Simulation summary

Within rev-vdW-DF2//r2SCAN+rVV10, the reaction O-H* + Ta(NtBu)(NMe2)3 → O-Ta(NtBu)(NMe2)2* + HNMe2 (first ligand exchange) on (101)-oriented alpha-cristobalite SiO₂ with a silanol number of 4.9 OH/nm2 (all single silanols) (lateral cell size 1.63 nm²) (remark: not checked against measurements) is found to have an E(pre-reaction complex) − E(surface) − E(gas-phase reactant) of -1.08 eV, an energy of the separated products relative to the separated reactants of -1.28 eV, a net energy change from isolated reactants to isolated products at the most favorable site examined of -1.49 eV, a ΔE (separated reactants → adsorbed products, before desorption) of -2.16 eV and a desorption energy of the gas-phase product of 0.88 eV.